Simulation summary

According to BEEF-vdW, NiCo5 (No. 10) (cell parameters taken from NiCu5) has a magnetic moment of 1.51 μB per atom.
At the optB88-vdW level, ZrNbP (No. 139) shows a formation energy of -1.02 eV per atom.
According to hybrid DFT (HSE06), Ag2ZnSiO4 (No. 121) has a calculated smallest direct gap of 2.396 eV.
At the DFT-PBEsol level, La6Cu3Ni (Amm2) (remark: without LO-TO splitting) shows a highest zone-center phonon of 126 cm⁻¹.